When HfTiCoCu in F-43m is calculated with r²SCAN, the absorptive part of the interband relative permittivity at 3 eV is 12 and the absorptive part of the interband relative permittivity at 5 eV is 12.
When TiCo4Ir in F-43m, No. 216 is calculated with r²SCAN, the absorptive part of the interband relative permittivity at 3 eV is 21 and the absorptive part of the interband relative permittivity at 5 eV is 7.7.
When Mn4ZnSiC2 in P-6m2 is calculated with r²SCAN, the absorptive part of the interband relative permittivity at 0.5 eV is 70, the absorptive part of the interband relative permittivity at 0.75 eV is 86, the absorptive part of the interband relative permittivity at 1 eV is 44, the absorptive part of the interband relative permittivity at 1.25 eV is 23, the absorptive part of the interband relative permittivity at 1.5 eV is 24 and the absorptive part of the interband relative permittivity at 2 eV is 26.
We ran r²SCAN on BaCuAuGe2 in I-4m2, No. 119 and found that its absorptive part of the interband relative permittivity at 0.5 eV is 28, its absorptive part of the interband relative permittivity at 0.75 eV is 15, its absorptive part of the interband relative permittivity at 1 eV is 12, its absorptive part of the interband relative permittivity at 1.25 eV is 8.9, its absorptive part of the interband relative permittivity at 1.5 eV is 7.9 and its absorptive part of the interband relative permittivity at 2 eV is 14.
When SrMg3Pt2 in C2/m is calculated with r²SCAN, the absorptive part of the interband relative permittivity at 3 eV is 7.5 and the absorptive part of the interband relative permittivity at 5 eV is 3.3.
We ran r²SCAN on ZrIrSn in F-43m, No. 216 and found that its absorptive part of the interband relative permittivity at 0.5 eV is 25, its absorptive part of the interband relative permittivity at 0.75 eV is 7.9, its absorptive part of the interband relative permittivity at 1 eV is 3.7, its absorptive part of the interband relative permittivity at 1.25 eV is 2.8, its absorptive part of the interband relative permittivity at 1.5 eV is 2.9 and its absorptive part of the interband relative permittivity at 2 eV is 2.6.
We ran r²SCAN on Ca3Ag4Al7 in C2/m, No. 12 and found that its absorptive part of the interband relative permittivity at 0.5 eV is 69, its absorptive part of the interband relative permittivity at 0.75 eV is 62, its absorptive part of the interband relative permittivity at 1 eV is 47, its absorptive part of the interband relative permittivity at 1.25 eV is 38, its absorptive part of the interband relative permittivity at 1.5 eV is 32 and its absorptive part of the interband relative permittivity at 2 eV is 22.
When YbZn2As2 in P-3m1, No. 164 is calculated with r²SCAN, the absorptive part of the interband relative permittivity at 3 eV is 13 and the absorptive part of the interband relative permittivity at 5 eV is 13.
We ran r²SCAN on AuBi in Cmcm, No. 63 and found that its absorptive part of the interband relative permittivity at 0.5 eV is 61, its absorptive part of the interband relative permittivity at 0.75 eV is 44, its absorptive part of the interband relative permittivity at 1 eV is 29, its absorptive part of the interband relative permittivity at 1.25 eV is 24, its absorptive part of the interband relative permittivity at 1.5 eV is 28 and its absorptive part of the interband relative permittivity at 2 eV is 21.
When La2Ir3ZnAl4 in P-4m2, No. 115 is calculated with r²SCAN, the absorptive part of the interband relative permittivity at 0.5 eV is 62, the absorptive part of the interband relative permittivity at 0.75 eV is 42, the absorptive part of the interband relative permittivity at 1 eV is 30, the absorptive part of the interband relative permittivity at 1.25 eV is 24, the absorptive part of the interband relative permittivity at 1.5 eV is 26 and the absorptive part of the interband relative permittivity at 2 eV is 17.
We ran r²SCAN on RhPt4Zn5 in P4/mmm, No. 123 and found that its absorptive part of the interband relative permittivity at 0.5 eV is 60, its absorptive part of the interband relative permittivity at 0.75 eV is 37, its absorptive part of the interband relative permittivity at 1 eV is 28, its absorptive part of the interband relative permittivity at 1.25 eV is 24, its absorptive part of the interband relative permittivity at 1.5 eV is 20 and its absorptive part of the interband relative permittivity at 2 eV is 16.
When SrRh2Ga5 in Immm, No. 71 is calculated with r²SCAN, the absorptive part of the interband relative permittivity at 3 eV is 7.6 and the absorptive part of the interband relative permittivity at 5 eV is 7.9.